According to r²SCAN, Ta2Ru3 (110) (space group I4/mmm) (slab: large) has a r²SCAN adsorption energy of H of -0.912 eV.
According to r²SCAN, the (111) surface of isoferroplatinum (FePt3) has a r²SCAN adsorption energy of H of -0.57 eV, a r²SCAN adsorption energy of S of -1.76 eV and a r2SCAN adsorption energy of H relative to that of S of 1.20 eV.